## 5-atom Co cluster on β-Si3N4(10-10) with 4.5 NH2 and 4.5 NH per nm²
r²SCAN+rVV10 results
remark: this method missed its lab check; reactions weren't searched for, so a lower one may exist
energy of the surface-bond-breaking configuration relative to the lowest-energy intact configuration: -0.05 eV

## baddeleyite-type HfO2, substitutional Lu on the Hf site next to substitutional Ti on the Hf site (LuHf–TiHf), lowest-energy configuration for each charge state
HSE06 results
remark: the supercell may bias an open shell's anisotropy; not checked against measurements
strain derivative of the formation energy in charge state 0 under tensile biaxial strain in the (001) plane: -20 meV/%
formation energy change per unit tensile strain under [100] uniaxial stress, defect charge 0: -21 meV/%

## amorphous In-Zn-O with In:Zn = 1:5, O atom (bonded to 1 In and 3 Zn at 1.96 to 2.25 Å), melt-quench model no. 3, without defects
LAK on r²SCAN geometries results
remark: such values missed their lab check; a learned potential made the glass
C_Q(¹⁷O): 2.10 MHz

## α-Al2O3, substitutional Zr on the Al site next to substitutional Zr on the Al site (ZrAl–ZrAl), charge -1, spin 1/2, about Ci symmetry, nucleus: Al with 6 O at 1.85 to 2.00 Å, 2.91 Å from the atom with the most spin, mean of 2 alike
HSE06 results
remark: the isotropic part lacks core polarization
smallest-magnitude principal value of the ²⁷Al hyperfine tensor: 7.06 MHz
principal ²⁷Al hyperfine coupling of second-largest magnitude: 7.39 MHz
²⁷Al principal hyperfine constant Aii (largest in magnitude): 8.38 MHz

## α-GaN, substitutional Cd on the Ga site next to substitutional Mg on the Ga site (CdGa–MgGa), charge -1, spin 1/2, about Cs symmetry, nucleus: N with 3 Ga at 1.91 to 1.92 Å and 1 Mg at 2.05 Å, 3.11 Å from the atom with the most spin
DD-PBE0 on HSE06 geometries results
¹⁴N isotropic hyperfine coupling constant: 4.33 MHz
axial part b of the ¹⁴N hyperfine interaction (A∥ = a_iso + 2b): 3.07 MHz
¹⁴N NQCC: -1.55 MHz
site spin magnetisation (Voronoi-cell integration): 0.056 electrons

## bixbyite In2O3, substitutional N on the O site next to substitutional Ti on the In site (NO–TiIn), charge +1, spin 1/2, on the In site with 6 O at a mean 2.19 Å, about C1 symmetry, nucleus: O with 4 In at 2.14 to 2.23 Å, 2.87 Å from the atom with the most spin
PBEsol on HSE06 geometries results
remark: this charge is never the stable one
¹⁷O Fermi contact term: -4.59 MHz
anisotropic ¹⁷O hyperfine coupling constant b (A∥ = a + 2b): -7.07 MHz
¹⁷O nuclear quadrupole coupling e²Qq/h: 1.00 MHz
site spin magnetisation (Voronoi-cell integration): 0.042 electrons

## SiH2I2* → SiH2I* + I* over Si-terminated NiSi2(111) in the presence of 1.7 PF3 per nm², 1.15 nm² surface supercell
optB88-vdW//rev-vdW-DF2 results
remark: the same calculation in rev-vdW-DF2 missed its lab check on clean surfaces' barriers; only an estimate, as no saddle converged; it binds differently on the clean surface
transition-state energy relative to that on the clean surface, both referenced to the gas phase: -0.23 eV

## HCOOH(ads) → COOH(ads) + H(ads) on Rh(211) at a CH2CHCH2 precoverage of 2.8 nm⁻², 1.07 nm² surface supercell
r²SCAN+rVV10//rev-vdW-DF2 results
remark: the same calculation in rev-vdW-DF2 missed its lab check on clean surfaces' barriers; the layer rearranges into a higher form than its reference, and a lower one may exist; the slab's lower magnetic state isn't used
energy barrier for the surface reaction from the adsorbed initial state: 0.21 eV
transition-state energy relative to the separately adsorbed products: 1.01 eV
transition-state energy relative to that on the clean surface, both referenced to the gas phase: 0.54 eV

## hydrogen-passivated Si(100)-2×1 surface with one H bonded to each dimer Si atom, reaction Si-H* + AlH3(NMe3) → Si-AlH2(NMe3)* + H2 (ligand exchange on a hydrogen-ended surface), 1.18 nm² surface cell
rev-vdW-DF2//r²SCAN+rVV10 results
remark: not checked against measurements; includes a rearrangement after desorption
effective barrier with desorption included (largest climb from any state to a later one along the reaction path): 1.13 eV

## the reaction Ir(cod)(Cp)* → Ir(cod)* + (Cp)* on Ir(111) precovered with 1.2 (Cp) per nm², 1.61 nm² cell, cod: 1,5-cyclooctadiene
optB88-vdW//rev-vdW-DF2 results
remark: the same calculation in rev-vdW-DF2 missed its lab check on clean surfaces' barriers; any barrier to entering the layer is left out; DFT didn't follow the whole path
apparent activation energy relative to the gas-phase reactant: -0.13 eV

## α-cristobalite SiO2(101) with 4.9 single silanols per nm², reaction O-InEt2* + NH3 → O-InEt(NH2)* + C2H6 (co-reactant's ligand exchange; following O-H* + InEt3 → O-InEt2* + C2H6; the grafted In is bonded to one O and one OH of the surface), 1.63 nm² cell
RPBE//r²SCAN+rVV10 results
remark: not checked against measurements; includes a rearrangement of the surface
E(pre-reaction complex) − E(surface) − E(gas-phase reactant): -0.62 eV

## amorphous In-Ga oxide (In:Ga = 1:1), O atom (bonded to 3 In and 1 Ga; 3.74 Å from the defect) at an O vacancy (charge +2; the missing O was bonded to 3 In; nearest metals In at 2.7 Å, In at 2.7 Å, Ga at 2.8 Å, In at 2.9 Å and In at 3.2 Å)
r²SCAN results
remark: not checked against measurements; a learned potential made the glass; without the cell's charged background, about 0.2 eV higher per unit of positive charge; with the core hole its sign may differ
initial-state contribution to the O 1s binding energy shift from the average over O atoms in the defect-free film: 0.56 eV
initial-state ΔBE(O 1s) vs. the same atom without the defect: 0.00 eV

## a free-standing (010) film of 6 cation layers cut from antipolar orthorhombic (Pbca) Hf0.5Zr0.5O2, indexed on a 10.0 × 5.2 × 5.1 Å cell, Hf and Zr in alternate planes, at -3% biaxial strain, bare
r²SCAN+rVV10 results
remark: not checked against measurements
surface stress f⊥ (perpendicular to the 4.91 Å cell edge, positive for tension): 0.68 N/m
shear surface stress along the 4.91 Å cell edge (absolute value): 2.38 N/m

## luzonite Ga3AlAs4 [P-43m], Ca on Al's site, an ordered alloy
DD-RSH-CAM results
shortest Ca–As bond length, q = 0: 2.75 Å
Ca off-site displacement, q = 0: 0.41 Å
shortest Ca–As bond length, q = -1: 2.72 Å
Ca off-site displacement, q = -1: 0.04 Å

## short-circuited TiN(111)/HfO2(001)/TiN(111) capacitor with a polar Pca2_1 film and Ti-terminated electrodes, 8 cation planes thick, rock-salt TiN strained to fit the film, abrupt single-domain model, polarization counted from cubic fluorite, polarized from bottom to top, with one O moved from the film's outermost layer into the electrode at the top interface, one per 79 Å², neutral cell, planes counted from the interface that the polarization points away from
r²SCAN+rVV10 results
remark: not checked against measurements; an electrode reconstructed; the defect may be spread over several sites
local band energy relative to EF in cation plane 7, with the defect minus without: -0.10 eV
local band energy relative to EF in cation plane 8, with the defect minus without: -0.12 eV

## the reaction CH3OH* → CH3* + OH* on Ru(0001) precovered with 5.9 C2H5 per nm², 1.02 nm² cell
optB88-vdW//rev-vdW-DF2 results
remark: not checked against measurements
reaction energy for separately adsorbed reactants and products: -0.14 eV

## amorphous In-Ga-Zn-O (In:Ga:Zn = 1:4:1), O atom (bonded to 1 In and 2 Ga; 2.78 Å from the defect) at an O vacancy (charge 0; the missing O was bonded to 1 In and 2 Ga; nearest metals Ga at 1.3 Å, In at 1.9 Å, Ga at 2.0 Å, Zn at 3.3 Å and Ga at 3.4 Å)
r²SCAN results
remark: not checked against measurements; a learned potential made the glass; with the core hole its sign may differ
initial-state contribution to the O 1s binding energy shift from the average over O atoms in the defect-free film: 0.19 eV
initial-state ΔBE(O 1s) vs. the same atom without the defect: 0.37 eV

## W(CO)6 adsorbed on the clean Al(111) surface, associative (non-dissociative) adsorption at 0.91 nm⁻²
r²SCAN+rVV10 results
remark: at best metastable, as a reacted form is lower in r2SCAN+rVV10; some Bader basins are ill defined
adsorbate charge state from Bader charge analysis (net charge, electron gain negative): -0.08 e

## p(2×2) asymmetric-dimer reconstruction of clean Ge(100), C atom (in C5O5W; bonded to O and W; one of 5 alike) of reacted W(CO)6 (split into C5O5W (on Ge) and CO (on Ge)), surface coverage 0.78 nm⁻²
HSE06 ΔSCF on r²SCAN+rVV10 geometries results
remark: its lab check passed, but had no case like this; other products may be lower; less sure, as electrons probably drifted into a level that the hole pulls down
C 1s BE (vs. E_vac of the adsorbate-free surface, one-point calibration to experiment): 291.41 eV

## an O vacancy with added H near the interface of amorphous Al2O3 on ZnO(11-20), 0.5 Å into the ZnO from interface 1
HSE06 results
remark: one site in one model; the passivant doesn't stay bonded at the defect; its depth differs with its charge; not checked against measurements
reaction energy ΔE of passivation by atom exchange with H2 molecules, for a Fermi level in the middle of the ZnO band gap (ΔE < 0 if exothermic): -1.62 eV

## pristine C54 TiSi2(001), surface Si atom (bonded to 2 Si and 4 Ti, and to Si of the adsorbate; 0.1 Å above the adsorbate-free surface's top heavy atom) beside reacted SiMe3F (split into C3H9Si (on Si and Ti) and F (on Ti)), surface coverage 0.64 nm⁻²
r²SCAN ΔSCF on r²SCAN+rVV10 geometries results
remark: its lab check passed, but had no case like this; the thin slab distorts; the surface is metastable, as it has a lower form; other products may be lower
Si 2p3/2 core-level binding energy relative to EF (calibrated against one experimental peak): 99.05 eV
ΔBE(Si 2p3/2) vs. the substrate peak: 0.08 eV
initial-state part of BE(Si 2p3/2) − BE(substrate Si 2p3/2): 0.09 eV
final-state contribution to the Si 2p3/2 core-level shift relative to the substrate peak: -0.01 eV

## TiSi [Pnma], I in an interstitial position (I_{i}), energetically most favorable site, I dislodges Si and takes its place, 7 Ti and 4 Si around I, host Si moved off regular sites
r²SCAN results
ħω_min of the three I normal modes (frozen host): 19 meV
energy quantum of the second-highest of the three localised iodine vibrations with the host held fixed: 21 meV
ħω_max of the three I modes (fixed host): 22 meV

## gas-phase ligand exchange Ni(EtCp)2 + Al(CH3)3 → Ni(EtCp)(CH3) + Al(EtCp)(CH3)2
ωB97M-V//ωB97X-D3(BJ) results
remark: not checked against measurements
molar reaction enthalpy ΔrH at T = 298 K: 106.9 kJ mol⁻¹
free enthalpy of reaction ΔrG at 100 °C and 1 bar: 99.7 kJ mol⁻¹
free enthalpy of reaction ΔrG at 200 °C and 1 bar: 97.3 kJ mol⁻¹
free enthalpy of reaction ΔrG at 300 °C and 1 bar: 94.9 kJ mol⁻¹
free enthalpy of reaction ΔrG at 400 °C and 1 bar: 92.5 kJ mol⁻¹

## amorphous Ga-Zn oxide (Ga:Zn = 2:1), Ga atom (bonded to 4 O at 1.82 to 1.90 Å) (the 2nd highest in coupling of 4 such), defect-free, quenched sample 7
LAK on r²SCAN geometries results
remark: such values missed their lab check; a learned potential made the glass
C_Q (e²qQ/h) of ⁷¹Ga: 15.2 MHz